First-principles data

Al₂Ga₂NP₃ (No. 5) was studied in HSE06, where its ΔE_f equals -0.61 eV per atom. Rb2LiIrBr6 (P-3m1) was studied in TM (remark: doubtful), where its m_h* (harmonic average over directions) equals 2.011 m_0. PtTe (Cmcm) was studied in r2SCAN, where its total EPC strength λ equals 0.375 and its mean free path l_e of conduction electrons at 300 K equals 11.46 nm. Within PBEsol, C₄HfNbTi₂ (No. 10) (remark: without LO-TO splitting) is found to have a highest-frequency Γ mode without LO–TO splitting of 728 cm-1. Within PET-MAD-S 1.6 (machine-learned potential), CuSnSbTe (R3m) is found to have a lowest zone-centre optic mode frequency (negative when imaginary) of 30.16 cm-1. B₂GaNSb₂ (No. 156) was studied in HSE06, where its calculated band gap equals 0.00 eV. As₃Ga₃InN (No. 25) was studied in r2SCAN+SOC, where its DOS near E_F (about ±0.2 eV) equals 0.019 states/eV per atom. Within r2SCAN, MoN₂Ti (No. 38) is found to have a mass per unit volume of 7.291 g/cm3, an average nearest-neighbour interatomic distance of 2.135 Å, a lattice parameter a of 2.849 Å, a b of 5.540 Å, a c of 9.919 Å and an average nearest-neighbor distance at the 6-coordinate Ti site of 2.160 Å.